r2SCAN+rVV10 run on hydroxylated wurtzite ZnO(0001), with 5.6 bridging OH per nm², reaction Ru(dmbd)(CO)3 → Ru(dmbd)(CO)2* + CO (Ru(dmbd)(CO)3 = tricarbonyl(2,3-dimethylbutadiene)ruthenium), 1.08 nm² cell (remark: the polar slab has an unscreened field) finished: Ru–O separation at the saddle point for the bond that forms = 2.42 angstrom, d_TS(Ru–C) of the bond cleaved in the reaction = 2.54 angstrom, lower bound on the imaginary frequency of the transition state = 41 cm⁻¹